Computed values

formula; space group; theory; result
orthorhombic CdMg4S2Se3; Imm2, No. 44; PET-MAD-S 1.6 (machine-learned potential); lowest zone-center optical phonon frequency (negative if imaginary) 45.85 cm-1
CaZrGeO5; C2/c; r2SCAN; "lowest zone-center optical phonon frequency (negative if imaginary) -34.54 cm-1; average high-frequency dielectric constant 3.619; direction-averaged n(0) 1.903"